Within PET-MAD, harmonic, on a structure that the potential relaxed and DFT didn't, zirconyl oxalate [C2/c] is found to have a lowest Γ-point optical phonon frequency from a machine-learned potential (negative if imaginary) of 60 1/cm, a ML-potential frequency of the top Gamma-point phonon excluding the LO shift of 1648 1/cm, a lowest cell-doubling zone-boundary phonon frequency (MLIP, imaginary modes shown as negative) of 27 1/cm, a MLIP minimum phonon frequency ω$_{min}$ (negative if imaginary, otherwise 0) of 0 1/cm, a phonon ω$_{max}$ (MLIP) of 1745 1/cm and a first moment of the normalised phonon DOS from a machine-learned potential of 571 1/cm.

Within PET-MAD, harmonic, on a structure that the potential relaxed and DFT didn't, HfTi$_{2}$N$_{4}$ [Cmcm] is found to have a lowest Γ-point optical phonon frequency from a machine-learned potential (negative if imaginary) of 65 1/cm, a ML-potential frequency of the top Gamma-point phonon excluding the LO shift of 712 1/cm, a lowest cell-doubling zone-boundary phonon frequency (MLIP, imaginary modes shown as negative) of 59 1/cm, a MLIP minimum phonon frequency ω$_{min}$ (negative if imaginary, otherwise 0) of 0 1/cm, a phonon ω$_{max}$ (MLIP) of 735 1/cm and a first moment of the normalised phonon DOS from a machine-learned potential of 394 1/cm.

In$_{2}$AlO$_{4}$ [P2/m] was studied in PET-MAD, harmonic, on a structure that the potential relaxed and DFT didn't, where its lowest Γ-point optical phonon frequency from a machine-learned potential (negative if imaginary) equals 18 1/cm, its ML-potential frequency of the top Gamma-point phonon excluding the LO shift equals 840 1/cm, its lowest cell-doubling zone-boundary phonon frequency (MLIP, imaginary modes shown as negative) equals 8 1/cm, its MLIP minimum phonon frequency ω$_{min}$ (negative if imaginary, otherwise 0) equals 0 1/cm, its phonon ω$_{max}$ (MLIP) equals 890 1/cm and its first moment of the normalised phonon DOS from a machine-learned potential equals 370 1/cm.

Within PET-MAD, harmonic, on a structure that the potential relaxed and DFT didn't, SrGeO$_{2}$ [P2$_{1}$] is found to have a lowest Γ-point optical phonon frequency from a machine-learned potential (negative if imaginary) of 23 1/cm, a ML-potential frequency of the top Gamma-point phonon excluding the LO shift of 795 1/cm, a lowest cell-doubling zone-boundary phonon frequency (MLIP, imaginary modes shown as negative) of -24 1/cm, a MLIP minimum phonon frequency ω$_{min}$ (negative if imaginary, otherwise 0) of -24 1/cm and a phonon ω$_{max}$ (MLIP) of 821 1/cm.

K$_{4}$LiSn$_{2}$N$_{3}$ [C2/c] was studied in PET-OMat, harmonic, on a structure that the potential relaxed and DFT didn't, where its lowest Γ-point optical phonon frequency from a machine-learned potential (negative if imaginary) equals -15 1/cm, its ML-potential frequency of the top Gamma-point phonon excluding the LO shift equals 1615 1/cm, its lowest cell-doubling zone-boundary phonon frequency (MLIP, imaginary modes shown as negative) equals -21 1/cm and its phonon ω$_{max}$ (MLIP) equals 1615 1/cm.

NbCuSiSb [Cmcm] was studied in PET-MAD, harmonic, on a structure that the potential relaxed and DFT didn't, where its lowest Γ-point optical phonon frequency from a machine-learned potential (negative if imaginary) equals 12 1/cm, its ML-potential frequency of the top Gamma-point phonon excluding the LO shift equals 341 1/cm, its lowest cell-doubling zone-boundary phonon frequency (MLIP, imaginary modes shown as negative) equals 6 1/cm, its MLIP minimum phonon frequency ω$_{min}$ (negative if imaginary, otherwise 0) equals 0 1/cm, its phonon ω$_{max}$ (MLIP) equals 366 1/cm and its first moment of the normalised phonon DOS from a machine-learned potential equals 197 1/cm.

Within PET-MAD, harmonic, on a structure that the potential relaxed and DFT didn't, AlHTe [P2$_{1}$/c] is found to have a lowest Γ-point optical phonon frequency from a machine-learned potential (negative if imaginary) of 52 1/cm, a ML-potential frequency of the top Gamma-point phonon excluding the LO shift of 1758 1/cm, a lowest cell-doubling zone-boundary phonon frequency (MLIP, imaginary modes shown as negative) of 18 1/cm, a MLIP minimum phonon frequency ω$_{min}$ (negative if imaginary, otherwise 0) of 0 1/cm, a phonon ω$_{max}$ (MLIP) of 1800 1/cm and a first moment of the normalised phonon DOS from a machine-learned potential of 474 1/cm.

SrInAlO$_{4}$ [Pnma] was studied in PET-MAD, harmonic, on a structure that the potential relaxed and DFT didn't, where its lowest Γ-point optical phonon frequency from a machine-learned potential (negative if imaginary) equals 56 1/cm, its ML-potential frequency of the top Gamma-point phonon excluding the LO shift equals 780 1/cm, its lowest cell-doubling zone-boundary phonon frequency (MLIP, imaginary modes shown as negative) equals 38 1/cm, its MLIP minimum phonon frequency ω$_{min}$ (negative if imaginary, otherwise 0) equals 0 1/cm, its phonon ω$_{max}$ (MLIP) equals 831 1/cm and its first moment of the normalised phonon DOS from a machine-learned potential equals 362 1/cm.

BiScSnO$_{5}$ [P2$_{1}$/c] was studied in PET-MAD, harmonic, on a structure that the potential relaxed and DFT didn't, where its lowest Γ-point optical phonon frequency from a machine-learned potential (negative if imaginary) equals 65 1/cm, its ML-potential frequency of the top Gamma-point phonon excluding the LO shift equals 692 1/cm, its lowest cell-doubling zone-boundary phonon frequency (MLIP, imaginary modes shown as negative) equals 44 1/cm, its MLIP minimum phonon frequency ω$_{min}$ (negative if imaginary, otherwise 0) equals 0 1/cm, its phonon ω$_{max}$ (MLIP) equals 720 1/cm and its first moment of the normalised phonon DOS from a machine-learned potential equals 331 1/cm.

Mg$_{3}$NiSb [Pbam] was studied in PET-OMat, harmonic, on a structure that the potential relaxed and DFT didn't, where its lowest Γ-point optical phonon frequency from a machine-learned potential (negative if imaginary) equals 39 1/cm, its ML-potential frequency of the top Gamma-point phonon excluding the LO shift equals 295 1/cm, its lowest cell-doubling zone-boundary phonon frequency (MLIP, imaginary modes shown as negative) equals 34 1/cm, its MLIP minimum phonon frequency ω$_{min}$ (negative if imaginary, otherwise 0) equals 0 1/cm, its phonon ω$_{max}$ (MLIP) equals 295 1/cm and its first moment of the normalised phonon DOS from a machine-learned potential equals 166 1/cm.

Within PET-MAD, harmonic, on a structure that the potential relaxed and DFT didn't, InHfSbS$_{5}$ [P2$_{1}$/m] is found to have a lowest Γ-point optical phonon frequency from a machine-learned potential (negative if imaginary) of 12 1/cm, a ML-potential frequency of the top Gamma-point phonon excluding the LO shift of 332 1/cm, a lowest cell-doubling zone-boundary phonon frequency (MLIP, imaginary modes shown as negative) of 6 1/cm and a phonon ω$_{max}$ (MLIP) of 336 1/cm.

PtIn$_{2}$Se$_{5}$ [I$\bar{4}$m2] was studied in PET-MAD, harmonic, on a structure that the potential relaxed and DFT didn't, where its lowest Γ-point optical phonon frequency from a machine-learned potential (negative if imaginary) equals 21 1/cm, its ML-potential frequency of the top Gamma-point phonon excluding the LO shift equals 237 1/cm, its lowest cell-doubling zone-boundary phonon frequency (MLIP, imaginary modes shown as negative) equals 12 1/cm, its MLIP minimum phonon frequency ω$_{min}$ (negative if imaginary, otherwise 0) equals 0 1/cm, its phonon ω$_{max}$ (MLIP) equals 241 1/cm and its first moment of the normalised phonon DOS from a machine-learned potential equals 139 1/cm.

Within PET-OMat, harmonic, on a structure that the potential relaxed and DFT didn't, Ti4RuGe [P-3m1] is found to have a lowest Γ-point optical phonon frequency from a machine-learned potential (negative if imaginary) of 46 1/cm, a ML-potential frequency of the top Gamma-point phonon excluding the LO shift of 291 1/cm, a lowest cell-doubling zone-boundary phonon frequency (MLIP, imaginary modes shown as negative) of 23 1/cm, a MLIP minimum phonon frequency ω$_{min}$ (negative if imaginary, otherwise 0) of 0 1/cm, a phonon ω$_{max}$ (MLIP) of 308 1/cm and a first moment of the normalised phonon DOS from a machine-learned potential of 189 1/cm.

IrVO$_{3}$ [Pm] was studied in PET-OMat, harmonic, on a structure that the potential relaxed and DFT didn't, where its lowest Γ-point optical phonon frequency from a machine-learned potential (negative if imaginary) equals 18 1/cm, its ML-potential frequency of the top Gamma-point phonon excluding the LO shift equals 794 1/cm, its lowest cell-doubling zone-boundary phonon frequency (MLIP, imaginary modes shown as negative) equals -54 1/cm, its MLIP minimum phonon frequency ω$_{min}$ (negative if imaginary, otherwise 0) equals -54 1/cm and its phonon ω$_{max}$ (MLIP) equals 818 1/cm.

Within PET-MAD, harmonic, on a structure that the potential relaxed and DFT didn't, PdAgGa$_{2}$ [C2/m] is found to have a lowest Γ-point optical phonon frequency from a machine-learned potential (negative if imaginary) of 14 1/cm, a ML-potential frequency of the top Gamma-point phonon excluding the LO shift of 225 1/cm, a lowest cell-doubling zone-boundary phonon frequency (MLIP, imaginary modes shown as negative) of 7 1/cm, a MLIP minimum phonon frequency ω$_{min}$ (negative if imaginary, otherwise 0) of 0 1/cm, a phonon ω$_{max}$ (MLIP) of 232 1/cm and a first moment of the normalised phonon DOS from a machine-learned potential of 121 1/cm.

Sr2GeO3 [P21/c] was studied in PET-MAD, harmonic, on a structure that the potential relaxed and DFT didn't, where its lowest Γ-point optical phonon frequency from a machine-learned potential (negative if imaginary) equals 50 1/cm, its ML-potential frequency of the top Gamma-point phonon excluding the LO shift equals 653 1/cm, its lowest cell-doubling zone-boundary phonon frequency (MLIP, imaginary modes shown as negative) equals 39 1/cm, its MLIP minimum phonon frequency ω$_{min}$ (negative if imaginary, otherwise 0) equals 0 1/cm, its phonon ω$_{max}$ (MLIP) equals 656 1/cm and its first moment of the normalised phonon DOS from a machine-learned potential equals 262 1/cm.

RaRhCuH$_{6}$ [P6$_{3}$/m] was studied in PET-MAD, harmonic, on a structure that the potential relaxed and DFT didn't, where its lowest Γ-point optical phonon frequency from a machine-learned potential (negative if imaginary) equals 31 1/cm, its ML-potential frequency of the top Gamma-point phonon excluding the LO shift equals 1831 1/cm, its lowest cell-doubling zone-boundary phonon frequency (MLIP, imaginary modes shown as negative) equals 21 1/cm, its MLIP minimum phonon frequency ω$_{min}$ (negative if imaginary, otherwise 0) equals 0 1/cm, its phonon ω$_{max}$ (MLIP) equals 1832 1/cm and its first moment of the normalised phonon DOS from a machine-learned potential equals 711 1/cm.

Within PET-MAD, harmonic, on a structure that the potential relaxed and DFT didn't, Nb$_{7}$Ge [F4$_{1}$32] is found to have a lowest Γ-point optical phonon frequency from a machine-learned potential (negative if imaginary) of 107 1/cm, a ML-potential frequency of the top Gamma-point phonon excluding the LO shift of 227 1/cm, a lowest cell-doubling zone-boundary phonon frequency (MLIP, imaginary modes shown as negative) of 60 1/cm, a MLIP minimum phonon frequency ω$_{min}$ (negative if imaginary, otherwise 0) of 0 1/cm, a phonon ω$_{max}$ (MLIP) of 227 1/cm and a first moment of the normalised phonon DOS from a machine-learned potential of 142 1/cm.

Within PET-MAD, harmonic, on a structure that the potential relaxed and DFT didn't, SiSe [Cmcm] is found to have a lowest Γ-point optical phonon frequency from a machine-learned potential (negative if imaginary) of 63 1/cm, a ML-potential frequency of the top Gamma-point phonon excluding the LO shift of 519 1/cm, a lowest cell-doubling zone-boundary phonon frequency (MLIP, imaginary modes shown as negative) of -18 1/cm, a MLIP minimum phonon frequency ω$_{min}$ (negative if imaginary, otherwise 0) of -18 1/cm and a phonon ω$_{max}$ (MLIP) of 521 1/cm.

Within PET-MAD, harmonic, on a structure that the potential relaxed and DFT didn't, Ga$_{3}$Se$_{4}$ [Pnnm] is found to have a lowest Γ-point optical phonon frequency from a machine-learned potential (negative if imaginary) of 21 1/cm, a ML-potential frequency of the top Gamma-point phonon excluding the LO shift of 319 1/cm, a lowest cell-doubling zone-boundary phonon frequency (MLIP, imaginary modes shown as negative) of 13 1/cm, a MLIP minimum phonon frequency ω$_{min}$ (negative if imaginary, otherwise 0) of 0 1/cm, a phonon ω$_{max}$ (MLIP) of 319 1/cm and a first moment of the normalised phonon DOS from a machine-learned potential of 156 1/cm.

In$_{2}$CrO$_{3}$ [P$\bar{3}$] was studied in PET-OMat, harmonic, on a structure that the potential relaxed and DFT didn't, where its lowest Γ-point optical phonon frequency from a machine-learned potential (negative if imaginary) equals 12 1/cm, its ML-potential frequency of the top Gamma-point phonon excluding the LO shift equals 634 1/cm, its lowest cell-doubling zone-boundary phonon frequency (MLIP, imaginary modes shown as negative) equals 4 1/cm, its MLIP minimum phonon frequency ω$_{min}$ (negative if imaginary, otherwise 0) equals 0 1/cm, its phonon ω$_{max}$ (MLIP) equals 634 1/cm and its first moment of the normalised phonon DOS from a machine-learned potential equals 303 1/cm.

Within PET-MAD, harmonic, on a structure that the potential relaxed and DFT didn't, SrMg$_{5}$Ge$_{3}$ [Pnma] is found to have a lowest Γ-point optical phonon frequency from a machine-learned potential (negative if imaginary) of 60 1/cm, a ML-potential frequency of the top Gamma-point phonon excluding the LO shift of 323 1/cm, a lowest cell-doubling zone-boundary phonon frequency (MLIP, imaginary modes shown as negative) of 34 1/cm, a MLIP minimum phonon frequency ω$_{min}$ (negative if imaginary, otherwise 0) of 0 1/cm, a phonon ω$_{max}$ (MLIP) of 332 1/cm and a first moment of the normalised phonon DOS from a machine-learned potential of 179 1/cm.

Within PET-MAD, harmonic, on a structure that the potential relaxed and DFT didn't, NiAs$_{2}$S$_{4}$ [Pbam] is found to have a lowest Γ-point optical phonon frequency from a machine-learned potential (negative if imaginary) of -7 1/cm, a ML-potential frequency of the top Gamma-point phonon excluding the LO shift of 398 1/cm, a lowest cell-doubling zone-boundary phonon frequency (MLIP, imaginary modes shown as negative) of 12 1/cm and a phonon ω$_{max}$ (MLIP) of 398 1/cm.

Within PET-MAD, harmonic, on a structure that the potential relaxed and DFT didn't, RhSbTeO6 [P21] is found to have a lowest Γ-point optical phonon frequency from a machine-learned potential (negative if imaginary) of 27 1/cm, a ML-potential frequency of the top Gamma-point phonon excluding the LO shift of 754 1/cm, a lowest cell-doubling zone-boundary phonon frequency (MLIP, imaginary modes shown as negative) of 10 1/cm, a MLIP minimum phonon frequency ω$_{min}$ (negative if imaginary, otherwise 0) of 0 1/cm, a phonon ω$_{max}$ (MLIP) of 761 1/cm and a first moment of the normalised phonon DOS from a machine-learned potential of 374 1/cm.

Within PET-MAD, harmonic, on a structure that the potential relaxed and DFT didn't, BaYZrPdAu [I4/mmm] is found to have a lowest Γ-point optical phonon frequency from a machine-learned potential (negative if imaginary) of 3 1/cm, a ML-potential frequency of the top Gamma-point phonon excluding the LO shift of 189 1/cm, a lowest cell-doubling zone-boundary phonon frequency (MLIP, imaginary modes shown as negative) of 1 1/cm, a MLIP minimum phonon frequency ω$_{min}$ (negative if imaginary, otherwise 0) of 0 1/cm, a phonon ω$_{max}$ (MLIP) of 189 1/cm and a first moment of the normalised phonon DOS from a machine-learned potential of 90 1/cm.

GaGeBi$_{2}$ [Pm] was studied in PET-MAD, harmonic, on a structure that the potential relaxed and DFT didn't, where its lowest Γ-point optical phonon frequency from a machine-learned potential (negative if imaginary) equals 3 1/cm, its ML-potential frequency of the top Gamma-point phonon excluding the LO shift equals 293 1/cm, its lowest cell-doubling zone-boundary phonon frequency (MLIP, imaginary modes shown as negative) equals -6 1/cm, its MLIP minimum phonon frequency ω$_{min}$ (negative if imaginary, otherwise 0) equals -6 1/cm and its phonon ω$_{max}$ (MLIP) equals 293 1/cm.

SrCu$_{3}$O$_{3}$ [Cmmm] was studied in PET-OMat, harmonic, on a structure that the potential relaxed and DFT didn't, where its lowest Γ-point optical phonon frequency from a machine-learned potential (negative if imaginary) equals 9 1/cm, its ML-potential frequency of the top Gamma-point phonon excluding the LO shift equals 588 1/cm, its lowest cell-doubling zone-boundary phonon frequency (MLIP, imaginary modes shown as negative) equals 4 1/cm, its MLIP minimum phonon frequency ω$_{min}$ (negative if imaginary, otherwise 0) equals 0 1/cm, its phonon ω$_{max}$ (MLIP) equals 588 1/cm and its first moment of the normalised phonon DOS from a machine-learned potential equals 242 1/cm.

Within PET-MAD, harmonic, on a structure that the potential relaxed and DFT didn't, In2SnO5 [P-1] is found to have a lowest Γ-point optical phonon frequency from a machine-learned potential (negative if imaginary) of 71 1/cm, a ML-potential frequency of the top Gamma-point phonon excluding the LO shift of 801 1/cm, a lowest cell-doubling zone-boundary phonon frequency (MLIP, imaginary modes shown as negative) of 52 1/cm, a MLIP minimum phonon frequency ω$_{min}$ (negative if imaginary, otherwise 0) of 0 1/cm, a phonon ω$_{max}$ (MLIP) of 807 1/cm and a first moment of the normalised phonon DOS from a machine-learned potential of 341 1/cm.

Y2Mn2O5 [P-3m1] was studied in PET-OMat, harmonic, on a structure that the potential relaxed and DFT didn't, where its lowest Γ-point optical phonon frequency from a machine-learned potential (negative if imaginary) equals 88 1/cm, its ML-potential frequency of the top Gamma-point phonon excluding the LO shift equals 510 1/cm, its lowest cell-doubling zone-boundary phonon frequency (MLIP, imaginary modes shown as negative) equals 46 1/cm, its MLIP minimum phonon frequency ω$_{min}$ (negative if imaginary, otherwise 0) equals 0 1/cm, its phonon ω$_{max}$ (MLIP) equals 580 1/cm and its first moment of the normalised phonon DOS from a machine-learned potential equals 281 1/cm.

AlC3N5 [Pnma] was studied in PET-MAD, harmonic, on a structure that the potential relaxed and DFT didn't, where its lowest Γ-point optical phonon frequency from a machine-learned potential (negative if imaginary) equals 35 1/cm, its ML-potential frequency of the top Gamma-point phonon excluding the LO shift equals 1594 1/cm, its lowest cell-doubling zone-boundary phonon frequency (MLIP, imaginary modes shown as negative) equals 18 1/cm, its MLIP minimum phonon frequency ω$_{min}$ (negative if imaginary, otherwise 0) equals 0 1/cm, its phonon ω$_{max}$ (MLIP) equals 1594 1/cm and its first moment of the normalised phonon DOS from a machine-learned potential equals 754 1/cm.

Within PET-OMat, harmonic, on a structure that the potential relaxed and DFT didn't, RhOSe [Iba2] is found to have a lowest Γ-point optical phonon frequency from a machine-learned potential (negative if imaginary) of -10 1/cm, a ML-potential frequency of the top Gamma-point phonon excluding the LO shift of 761 1/cm, a lowest cell-doubling zone-boundary phonon frequency (MLIP, imaginary modes shown as negative) of -10 1/cm, a MLIP minimum phonon frequency ω$_{min}$ (negative if imaginary, otherwise 0) of -10 1/cm and a phonon ω$_{max}$ (MLIP) of 761 1/cm.

AuTaO4 [P21/c] was studied in PET-MAD, harmonic, on a structure that the potential relaxed and DFT didn't, where its lowest Γ-point optical phonon frequency from a machine-learned potential (negative if imaginary) equals 64 1/cm, its ML-potential frequency of the top Gamma-point phonon excluding the LO shift equals 956 1/cm, its lowest cell-doubling zone-boundary phonon frequency (MLIP, imaginary modes shown as negative) equals 45 1/cm, its MLIP minimum phonon frequency ω$_{min}$ (negative if imaginary, otherwise 0) equals 0 1/cm, its phonon ω$_{max}$ (MLIP) equals 959 1/cm and its first moment of the normalised phonon DOS from a machine-learned potential equals 354 1/cm.